DFT results

Formula & Space group & System & Functional & Remark & Result \\
\hline
Sr2CdO3 & Imm2, orthorhombic & neutral Sr-on-Cd antisite defect (Sr_Cd), relative to the pure elements, supercell of 30 atoms & HSE & doubtful: it includes the strain energy of another functional's geometry & defect formation energy -3.41 eV \\
In4AlP4Sb & Imm2, orthorhombic & (010) slab, 8.4-Å-thick slab & HSE & - & mean distance to the nearest neighbour 2.507 Å; distance between the film's outermost nuclei 7.250 Å; shortest distance between two atoms 2.335 Å \\
Co4PdNi & Amm2, orthorhombic & (010) slab, 6.4-Å-thick slab & GGA-PBEsol & - & surface energy 2.58 J/m² \\
CsCuF3 & P4/mbm, tetragonal & (100) slab, 9.7-Å-thick slab & GGA-PBEsol & - & calculated band gap 0.00 eV \\
NbPd5 & C2/m, monoclinic & substitutional Pt impurity at the Pd site (Pt_Pd) (site 2 of 3), x_Pt = 20% & HSE & - & density of states within about 0.4 eV of the Fermi level 0.563 states/eV per atom \\
tetragonal strontium titanate & I4/mcm, tetragonal & substitutional F impurity at the O site (F_O) (6-fold site), 1/24 substitution & r2SCAN+D3(BJ) & - & substitution energy -0.53 eV \\
CdHg2S3 & I-4m2 & (100) surface, 6.2 Å film & optB88-vdW & - & electron affinity 4.58 eV \\
HfZrIr2W2 & Imm2, orthorhombic & - & HSE12s & - & density of states within about 0.4 eV of the Fermi level 0.621 states/eV per atom \\
Ti2Pt9Pd & P4/mmm, tetragonal & substitutional Cu impurity at the Pt site (Cu_Pt) (site 3 of 4), 1/18 substitution & r²SCAN & - & density of states within about 0.4 eV of the Fermi level 0.671 states/eV per atom \\
La2Ru3RhGe4 & P-4m2, tetragonal & - & HSEsol & - & density of states within about 0.4 eV of the Fermi level 0.334 states/eV per atom \\
Hf4ZrSe8Te2 & - & neutral Zr-on-Hf antisite defect (Zr_Hf) (site 2 of 4) in a sheet, relative to the pure elements, supercell of 30 atoms & MS1 & doubtful: it includes the strain energy of another functional's geometry & defect formation energy -0.12 eV \\
K2CaSn2S4 & C2/m, monoclinic & (100) slab, 19.5-Å-thick slab & r2SCAN+D3(BJ) & - & ionization potential 4.24 eV \\
palladium silicide & P4/nmm, tetragonal & - & GGA-PBEsol & - & lowest optical phonon at the zone centre (negative if imaginary) 72.70 cm⁻¹ \\
Co2Pt4CuAl & Cm, monoclinic & - & EAM (force field) & - & lowest optical phonon at the zone centre (negative if imaginary) 52.72 cm⁻¹ \\
HfNiGe & P63mc & - & LDA & doubtful: it includes the strain energy of another functional's geometry & energy of formation -0.79 eV per atom \\
Sc4RuAg3 & P4/mmm, tetragonal & (110) slab, 11.5-Å-thick slab & r2SCAN+rVV10 & - & density of states within about 0.2 eV of the Fermi level 0.798 states/eV per atom \\